Computed values

compound, space group, method, remark, result
AlInS3, Cc, HSE, -, mean separation ⟨d⟩ between indium and its 4 closest neighbors 2.489 Å; mean separation ⟨d⟩ between aluminum and its 4 closest neighbors 2.271 Å
Cu₃In₂FeS₆, #5, GGA-PBEsol, not the ground state, mean separation ⟨d⟩ between indium and its 4 closest neighbors 2.477 Å; mean separation ⟨d⟩ between iron and its 4 closest neighbors 2.252 Å